| Crystal | Symmetry | Case | Theory | Remark | Result | experiment |
|---|---|---|---|---|---|---|
| monoclinic CaGa4O7 | #15 | n-type conduction | r²SCAN + spin-orbit coupling | - | highest power factor normalised by the relaxation time at room temperature 2.5 ×10¹⁰ W/(m K² s); highest power factor normalised by the relaxation time at 600 K 7.0 ×10¹⁰ W/(m K² s); highest power factor normalised by the relaxation time at 900 K 13 ×10¹⁰ W/(m K² s) | - |
| trigonal SrBiTeO6 | #163 | - | DFT (r2SCAN) | has imaginary modes; may be too low, without LO-TO splitting | frequency of the highest phonon mode 670 cm-1 | - |
| Y4AsP2S | P2/m | - | DFT (r2SCAN) | - | unscreened plasma frequency 4.0 eV; RMS Fermi speed 0.82 ×10⁶ m/s; ħω_ln 22 meV; ħω̄_2 26 meV; electron-phonon coupling constant λ times mean square phonon energy 120 meV²; phonon energy at which the cumulative electron-phonon coupling λ(ω) reaches half its total 23 meV | - |
| chalcopyrite GaAlAs2 | I-42d | at 300 K | DFT (r2SCAN) | - | lattice component of thermal conductivity (κl) 40 W/(m K); isotopically pure lattice thermal conductivity 40 W/(m K); phonon thermal conductivity for a grain size of 100 nm 12 W/(m K); lattice heat diffusivity 24 mm²/s; CV 1.64 MJ/(m³ K); anharmonic phonon line width in % of frequency (heat-capacity-weighted average) 0.35 | Al0.5Ga0.5As (alloy, F-43m): thermal conductivity = 11 W/(m K) (alloy) |